With r2SCAN+U, we obtain for CuMg3O4 (I4/mcm) a strongest IR peak wavenumber of 374 1/cm, an integrated intensity of the strongest infrared band of 2180 km/mol per formula unit, a summed intensity of all IR-active modes per unit volume of 63.69 km/mol per Å³, a ratio of strongest-line to total infrared intensity (I_max/I_tot) of 46 % and a maximum phonon frequency ω_max at the Gamma point (no NAC) of 559 1/cm.

Calculations on Gd2NpO6 (Immm) with r2SCAN+U (remark: with a line 84% as strong at 299 cm⁻¹) yield a strongest IR peak wavenumber of 352 1/cm.